First-principles data

With RPBE ΔSCF on r2SCAN+rVV10 geometries, we obtain for a surface Ru atom (bonded to 6 Al and 4 Ru, and to O and C of the adsorbate; 0.1 Å above the adsorbate-free surface's top heavy atom) beside reacted Co(CO)3(NO) (split into C2CoNO3 (on Al and Ru) and CO (on Ru)) on pristine RuAl(110) (coverage = 1.00/nm2) (remark: its lab check passed, but had no case like this; other products may be lower) a core-level Ru 3d5/2 binding-energy shift (relative to the substrate's own line) of 0.08 eV.